DFT results

## ZrHf2S4Se2 (#156)
PET-OMat-S+D3(BJ) (machine-learned potential) results
G_VRH: 28.14 GPa
aggregate Young's modulus Y (VRH): 68.74 GPa
elastic modulus C11: 129.3 GPa
elastic modulus C12: 29.86 GPa
elastic modulus C13: 11.04 GPa
elastic modulus C33: 51.06 GPa

## Pb2AlNbO6 (#123), +1.2% equibiaxial strain in (110)
PBE0@PBE results
computed lowest direct bandgap: 3.104 eV

## Hf5C5O2 (#12)
AM05 results
enthalpy of formation: -1.32 eV/atom

## Tb2NiAs2 (P63/mmc)
PBE results
cell length a: 4.108 Å
cell length c: 14.37 Å